Computed values

At the LAK on r²SCAN geometries level, a Zn atom (bonded to 4 O; 2.53 Å from the defect) at an O vacancy (charge +2; the missing O was bonded to 4 Zn; nearest metals Zn at 2.1 Å, Zn at 2.4 Å, Zn at 2.5 Å, Zn at 2.5 Å and Zn at 3.0 Å) in Ga-Zn-O in the amorphous phase (Ga:Zn at. ratio 1:5) (remark: such values missed their lab check; a learned potential made the glass) shows a ⁶⁷Zn quadrupole coupling constant (C_Q) of -29.9 MHz.